DFT results

formula  symmetry  case  method  remark  threshold displacement energy for any permanent damage [eV]  threshold displacement energy for Frenkel pair formation (not necessarily involving the struck atom) [eV]
WSe2  -  recoiling Se atom, 2H polytype, bonded to 3 W, 168-atom cell at 0 K, at r2SCAN+rVV10's lattice, kicked about 3° off [11-20], 47° from pointing at a bonded neighbour, on a line that passes 0.2 Å from the Se atom 3.3 Å ahead  r2SCAN molecular dynamics  not checked against measurements  28.4  28.4
aluminum nitride (AlN)  P63mc, no. 186  recoiling Al atom, wurtzite structure, bonded to 4 N, 192-atom cell at 0 K, kicked about 3° off [000-1], 69° from pointing at a bonded neighbour, on a line that passes 0.2 Å from the N atom 3.1 Å ahead  r2SCAN molecular dynamics  not checked against measurements  102  102